* ZnCdO₂ (P4/mmm, No. 123): PBE+D3(BJ) (remark: doubtful: it includes the strain energy of another functional's geometry) energy of mixing from CdO and ZnO in the Fm-3m structure 104.8 meV/atom
* Zn₃CdO₄ (Pm3̄m, No. 221): r2SCAN meta-GGA (remark: doubtful: the cell and its end members may not have kept one structure) energy of mixing from CdO and ZnO in the Fm-3m structure 100.6 meV/atom
* ZnCd₃O₄ (Pm3̄m, No. 221): MACE-MPA-0 (machine-learned potential) (remark: doubtful: the cell and its end members may not have kept one structure) energy of mixing from CdO and ZnO in the Fm-3m structure 66.48 meV/atom